{"formula": "orthorhombic HfSn3O8", "sg": "Cmmm, #65", "case": "at 3 GPa", "xc": "SCAN", "theoretical E_gap [eV]": 1.59}
{"formula": "zinc-blende InN", "experiment": "band gap = 0.61 eV (zincblende, direct)", "xc": "HSEsol", "theoretical E_gap [eV]": 0.48}
{"formula": "monoclinic HfZrS2Se2", "sg": "C2, #5", "case": "C2 order with 67% unlike pairs", "xc": "DFT-PBE", "theoretical E_gap [eV]": 1.75}
{"formula": "GaAlN2", "sg": "P3m1", "case": "+2.4% biaxial strain in the (0001) plane", "xc": "DFT (LDA)", "theoretical E_gap [eV]": 2.44}